{"formula": "Ga3AsP2", "sg": "Imm2", "xc": "MACE-MPA-0 (machine-learned potential)", "V/N [Å³/atom]": 21.7}
{"formula": "HfSeTe", "sg": "P-6m2", "case": "-1% biaxial strain in the (0001) plane", "xc": "rev-vdW-DF2", "V/N [Å³/atom]": 26.9}